Computed values

BiSnBS4 (space group P21) (temperature: 300 K) was studied in r²SCAN+rVV10, where its median speed of heat-carrying phonons along the highest-κ direction equals 1.3 km/s and its τ_median of heat carriers along the axis of largest κ equals 5.3 ps. ThNF (space group R-3m) (temperature: 300 K) was studied in r²SCAN, where its median velocity of phonons carrying heat along the worst-conducting direction equals 1.7 km/s and its median τph (heat carriers, lowest-κ direction) equals 26 ps. Within r²SCAN, Ba2Cu2P2Te2O13 (space group C2/c) (at 300 K) is found to have a median speed of heat-carrying phonons along the highest-κ direction of 1.8 km/s and a τ_median of heat carriers along the axis of largest κ of 5.0 ps. Within r²SCAN, D022 NbAl3 (space group I4/mmm) (at 300 K) is found to have a median velocity of phonons carrying heat along the worst-conducting direction of 3.3 km/s and a median τph (heat carriers, lowest-κ direction) of 13 ps.